Computed values

At the DFT-LDA level, MgCd2SeSTe (Cm) (+1% (001) biaxial strain) shows a theoretical smallest direct gap of 0.826 eV.

At the MS2 level, LiBaBi (P4/nmm) shows a theoretical smallest direct gap of 0.221 eV.

When ZnSiAs2 (I-42d) is measured, the smallest direct gap is 2.12 eV (chalcopyrite, 300 K, A transition, pseudodirect material). According to DFT-LDA, chalcopyrite ZnSiAs2 has a theoretical smallest direct gap of 0.974 eV.

At the GGA-PBEsol level, Rb3TaSeTe3 (R3m) (on the lattice of K3TaSeTe3) shows a theoretical smallest direct gap of 1.345 eV.

At the PBEsol+D3 level, RbK4AuSb2 (R-3m) shows a theoretical smallest direct gap of 1.255 eV.

According to DD-RSH-CAM, TiSn2O6 (P-31m) has a theoretical smallest direct gap of 5.454 eV.

According to DD-PBE0, SnWMoS6 (Cm) (+2% [010] uniaxial strain) has a theoretical smallest direct gap of 0.799 eV.

According to HSE, B3As2Sb (Imm2) (+1.2% (010) biaxial strain) has a theoretical smallest direct gap of 2.061 eV.

According to vdW-DF3-opt2, KNa2VO4 (I-42m) (under 5 GPa) has a theoretical smallest direct gap of 3.825 eV.

At the v2-sregTM level, Y2ScInN4 (Cmmm) (under 2.5 GPa) shows a theoretical smallest direct gap of 0.975 eV.

At the evGW0@r2SCAN level, AgInSTe (I212121) shows a theoretical smallest direct gap of 1.004 eV.

At the HSE level, KYSSe (R3m) shows a theoretical smallest direct gap of 3.775 eV.

According to DD-r2SCANH, H2HgNCl (Pmma) (-0.5% [010] uniaxial strain) has a theoretical smallest direct gap of 5.086 eV.

At the r²SCAN level, MgCu2GeSe4 (I-42m) shows a theoretical smallest direct gap of 0.462 eV.

At the HSE level, LiScSn2O6 (R3) (-1.2% [0001] uniaxial strain) shows a theoretical smallest direct gap of 4.618 eV, an E_strain of 1.027 meV per atom and an axial stress under uniaxial loading (tensile positive) of -2.408 GPa.

At the HSE level, CaS2 (I4/mcm) shows a theoretical smallest direct gap of 3.079 eV.